According to PBEsol, As-site Ge in c-boron monoarsenide (1 of 16 replaced) has a computed energy gap between occupied and unoccupied states of 0.000 eV. According to MACE-MPA-0 (machine-learned potential), TiIrSi2 [Pmc21] has a volume of 14.0 Å^3/atom. At the r2SCAN level, the (110) surface of EuSrO2 [P4/mmm] (10.3 Å film) (remark: doubtful: it includes the strain energy of another functional's geometry) shows a surface energy per unit area of 0.61 J/m². Experiment gives undoped YTaO4 (phase not stated) an optical gap of 5.2 eV (luminescence excitation spectrum). At the B3LYP level, a neutral vacant O site (next to 1 Ta and 2 Y) in yttrium orthotantalate [I-4m2] (simulation box of 30 atoms) (remark: doubtful: the k-mesh, or the interpolation on it, may be too coarse) shows a computed widest gap in the density of states around E_F of 3.051 eV. At the PBE level, a (100) film of LiNiP (about 8 Å thick (on the ordered crystal's own axes), with Cd for the outermost Li) shows a DOS within ~0.2 eV of E_F of 0.657 states/eV per atom. At the r2SCAN level, the (110) surface of Hf4ZrC5 [C2/m] (6.2 Å film) (remark: doubtful: it includes the strain energy of another functional's geometry) shows a surface energy per unit area of 3.76 J/m². When Al (fcc, Fm-3m) is measured, the mean surface energy is 1.1 J/m². According to SevenNet-0 (machine-learned potential), the (001) surface of Al [Fm-3m] (10.1 Å film) has a surface energy per unit area of 0.72 J/m². According to PBE, a two-dimensional (2D) nanosheet of chromium(III) oxide chloride has an E_vac − E_CBM of 5.02 eV. At the PBE level, the magnesium cadmium zinc oxide MgCdZn3O5 [Cm] shows a formation energy of -1.63 eV/atom. At the PET-OMat-S (machine-learned potential) level, neutral antisite Se on the Te sublattice in ordered CdSe0.5Te0.5 [P3m1] (pure-element reservoirs, 36-atom supercell) shows a formation energy E_f of -0.36 eV. Experimentally, Pt2Si (I4/mmm) has a formation enthalpy of -213.4 kJ/mol. At the PBE level, diplatinum silicide [I4/mmm] shows a formation energy of -0.69 eV/atom. At the optB88-vdW level, Y4Sb2S3 [P-6m2] (remark: doubtful: differences from other cells or methods may come from unequal k-meshes, smearings or other settings) shows a stiffness matrix element C44 of 36.68 GPa, a Poisson's ratio (Hill) of 0.287, an isotropic aggregate V_P of 4.774 km/s, a S-wave velocity of the polycrystalline material of 2.610 km/s and a Debye temperature from elastic constants of 286.6 K. According to r2SCAN, the strontium calcium cadmium antimonide SrCaCd4Sb4 [C2/m] has a ΔH_mix relative to CaCd2Sb2 (P-3m1) and SrCd2Sb2 (P-3m1) of 3.616 meV/atom. According to HSE06@PBE, the (11-20) facet of beryllium magnesium oxide BeMgO2 [P3m1] (film thickness 9.1 Å) has a computed minimum vertical band gap of 5.103 eV. Experiment gives PbS (Fm-3m) an ionisation energy of 5 eV (photoemission threshold). At the HSEsol level, the (001) facet of galena (lead sulphide) [Fm-3m] (film thickness 11.8 Å) shows an IP of 4.81 eV. According to r2SCAN, the (001) surface of FeSi-type OsSi [P213] (7.1 Å film) has a work function Φ of 4.91 eV. According to PBE, O-site N (next to 3 Mg and 2 Zn) in ordered Mg0.5Zn0.5O [P-6m2] (N doping level: 6.25%) has a total magnetization of the cell of 1 Bohr magnetons and a largest on-site spin moment of 0.468 Bohr magnetons. At the PBE level, W-site Sb in 2H-tungsten(IV) selenide (1 of 8 replaced) (remark: doubtful: it includes the strain energy of another functional's geometry) shows a substitution energy E_sub of 4.53 eV. At the PW91 level, the (010) facet of SnGe2SeTe2 [Cm] (film thickness 8.3 Å) (remark: doubtful: it includes the strain energy of another functional's geometry) shows a surface energy per unit area of 0.17 J/m². In experiments on TiO (phase not stated), the work function is 4.7 eV (photoemission spectroscopy). At the PBE level, the (10-10) surface of TiO [P-62m] (16.0 Å film) shows a work function Φ of 3.64 eV. According to optB88-vdW, IrAsI [P3m1] has a DOS within ~0.2 eV of E_F of 0.583 states/eV per atom and an avg. Fermi velocity v_F of 4.164 10⁵ m/s. According to LDA, the (11-20) facet of PbCdSeTe [R3m] (film thickness 8.5 Å) has a computed electronic band gap of 0.93 eV. At the PBE+D3(BJ) level, the (010) facet of Zn3SSeTe [Cm] (film thickness 6.1 Å) (remark: doubtful: it includes the strain energy of another functional's geometry) shows a surface energy per unit area of 0.53 J/m². At the LDA level, HfZrCN [P3m1] shows a DOS within ~0.4 eV of E_F of 0.325 states/eV per atom. According to MS2, GeSi5 [C2/m] has a computed widest gap in the density of states around E_F of 0.753 eV and a computed energy gap between occupied and unoccupied states of 0.753 eV. According to PBE, the (11-20) facet of strontium copper antimonide SrCuSb [P63/mmc] (film thickness 4.5 Å) has an IP of 3.83 eV. At the PBE level, AuCu2 [P-3m1] shows a DOS within ~0.2 eV of E_F of 0.298 states/eV per atom and an avg. Fermi velocity v_F of 10.65 10⁵ m/s. At the PBEsol level, B2 MoW [Pm-3m] shows a DOS within ~0.4 eV of E_F of 0.534 states/eV per atom, a direction-averaged Drude plasma frequency of 7.687 eV, a ρ_0λ averaged over transport directions of 6.946 10⁻¹⁶ Ω m² and an alloy formation energy referenced to the Im-3m phases of molybdenum and tungsten of -10.19 meV/atom. At the r2SCAN level, ordered Ta0.25Nb0.75O2 [Pmmm] shows a volume of 11.8 Å^3/atom. At the PBEsol level, yttrium hafnate [C2/m] shows an average nearest-neighbor distance around Y (CN = 6) of 2.272 Å. At the MACE-MPA-0+D3(BJ) (machine-learned potential) level, the (100) facet of zirconium(IV) sulfide [Pca21] (film thickness 12.8 Å) shows a surface energy per unit area of 1.26 J/m². At the LDA level, bcc tantalum metal shows a DOS within ~0.2 eV of E_F of 1.324 states/eV per atom and an avg. Fermi velocity v_F of 6.136 10⁵ m/s.